First-principles data

a shorted capacitor of polar (Pca21) Hf0.5Zr0.5O2 (001) between Ta-ended TaN(111) electrodes, 8 cation planes thick, ordered alloy, rock-salt TaN strained to fit the film, abrupt single-domain model, polarization counted from cubic fluorite, with 1/2 O added for each outermost cation at its top interface, polarized toward the top interface / PBEsol on r2SCAN+rVV10 geometries (remark: not checked against measurements; an electrode reconstructed; an electrode reconstructed in the reference capacitor; includes any change in the interface's reconstruction) / energy relative to the stoichiometric interface (O2 reference at 0 K, uncorrected) -4.49 eV per O added
(0001)-oriented wurtzite Al0.67Sc0.33N between shorted (111)-oriented platinum electrodes, 8 cation planes thick, ordered alloy with zigzag chains of the rarer cation, fcc Pt strained to fit the film, single domain, with 1/3 O added for each outermost cation at its top interface, polarized toward the top interface / RPBE on r2SCAN+rVV10 geometries (remark: not checked against measurements; an interface reacted; includes any change in the interface's reconstruction) / energy relative to the stoichiometric interface (O2 reference at 0 K, uncorrected) -2.17 eV per O added